Computed values

trigonal Ni2Al3 (P-3m1, trigonal), interstitial phosphorus diffusion, resting configuration: P substituting for Al, displaced Al atom pushed off its site, maximum-diffusivity direction within the (001) plane, P_P2 = 1 bar, dilute solution assumed, no compound formed
functional: r2SCAN+rVV10 + harmonic transition-state theory on rescaled r2SCAN geometries and vibrations
remark: not checked against measurements; one saddle of the network is mostly a move of host atoms, with an assumed prefactor; beyond the dilute limit, so only a formal value
log10 of the permeability in atoms/(m s) (100 °C): 8.1